First-principles data

| Crystal | Case | Method | Nearest-neighbor Ru-Ni distance (shortest) [Å] | Nearest-neighbor Ru-Al distance (shortest) [Å] | Bader charge q_B of the Ru impurity [e] | Solute-induced expansion normal to the boundary (relative to the clean boundary) [Å] |
|---|---|---|---|---|---|---|
| NiAl (CsCl prototype) with Al replaced by Ru at the Σ5 [001](210) STGB | number of solute atoms per unit GB area = 2.73 nm⁻² | r²SCAN | 2.58 | 2.60 | -1.57 | -0.05 |